Computed values

r²SCAN on HSE06 geometries gives a nearest-neighbor v_B–C_N pair in boron nitride (F4̄3m) (charge 0, spin 1, about C3v symmetry, nucleus: B with 4 N at 1.56 Å, 2.89 Å from the atom with the most spin, mean of 3 alike) (remark: in a test radical the isotropic part was over 25% off the all-electron value) an isotropic hyperfine parameter a for ¹¹B of -1.45 MHz and a ¹¹B anisotropic hyperfine constant b (A∥ = a + 2b) of 0.38 MHz. r²SCAN on HSE06 geometries predicts that a nearest-neighbor C_N–B_Al pair in wurtzite aluminum nitride (P6₃mc) (charge +2, spin 1/2, about Cs symmetry, nucleus: B with 2 N at 1.50 to 1.51 Å and 1 C at 1.54 Å, part of the defect, 1.54 Å from the atom with the most spin) (remark: in a test radical the isotropic part was over 25% off the all-electron value) has an isotropic hyperfine parameter a for ¹¹B of -24.9 MHz and a ¹¹B anisotropic hyperfine constant b (A∥ = a + 2b) of 1.89 MHz. DD-PBE0 on HSE06 geometries gives a nearest-neighbor Sc_Si–B_Si pair in 4H-silicon carbide (4H polytype, charge -1, spin 1/2, on the hexagonal site of Si and the quasi-cubic site of Si, about Cs symmetry, nucleus: B with 4 C at 1.69 to 1.82 Å, part of the defect, 1.69 Å from the atom with the most spin) an isotropic hyperfine parameter a for ¹¹B of -20.1 MHz, a ¹¹B anisotropic hyperfine constant b (A∥ = a + 2b) of 1.49 MHz, a nuclear quadrupole coupling constant of ¹¹B of -0.43 MHz and an atomic spin population (Voronoi partitioning) of -0.004 electrons.